Computed values

Q: What does DFT-PBEsol give for RhNiCu2Al4 (space group Imma)?
A: The formation energy per atom is -0.56 eV per atom.

Task: estimate the optB88-vdW result for Nb₃Ru₄In (space group No. 166) (remark: doubtful: it includes the strain energy of another functional's geometry).
Answer: formation energy per atom -0.18 eV per atom